Computed values

methylated a-SiO$_2$ representing SiOCH, with surface densities of 2.8 nm⁻² for Si-CH$_3$ and 1.4 nm⁻² for OH, reaction Hhfac → hfac* + H* (by O-H scission, opening one of the surface's Si-O bonds; Hhfac = hexafluoroacetylacetone (enol)), 1.45 nm² surface unit cell, gas-phase pressure of 10 Pa
functional: transition-state theory on HSE06-D3(BJ)//r²SCAN+rVV10
remark: r2SCAN+rVV10 missed its lab check on sticking probabilities; one patch of a glass that a learned potential made; the product can fall back, so it assumes a further step that takes 1 s; the slab may have a lower form; with estimated vibrations
lg(r$_{net}$ / s⁻¹) per site, competing pathways excluded, T = 150 °C: -19.4
lg(r$_{net}$ / s⁻¹) per site, competing pathways excluded, T = 250 °C: -18.5
lg(r$_{net}$ / s⁻¹) per site, competing pathways excluded, T = 350 °C: -17.8
lg(r$_{net}$ / s⁻¹) per site, competing pathways excluded, T = 450 °C: -17.4